{"formula": "diamond cubic Si", "case": "interstitial Mn atom, charge +1, spin 2, about C3v symmetry, nucleus: Si with 4 Si at 2.35 to 2.36 Å, 4.75 Å from the atom with the most spin", "xc": "DD-PBE0 on HSE06 geometries", "remark": "the isotropic part lacks core polarization", "isotropic hyperfine constant a(²⁹Si) [MHz]": 2.73, "axial spin-dipolar term b of the ²⁹Si A-tensor (A∥ = a_iso + 2b) [MHz]": -0.26}